Calculated properties

At the r2SCAN (on a learned potential's structures, which DFT didn't relax again where its forces were small, with any size correction from that potential's own relaxations) level, Na2CdO2 (Pbcn, No. 60) (ion: Na, by: vacancy, directions: 1) shows a migration barrier for Na by vacancies of 0.21 eV.